[WC] Pd₅Cu₄ (I4/mmm), (101) facet, 10.1 Å thick: N(E) within ~0.2 eV of E_F = 0.975 states/eV per atom
[mBEEF] HgTeCl (P-1), ultrathin sheet, 3L: electron band mass = 0.20 m_e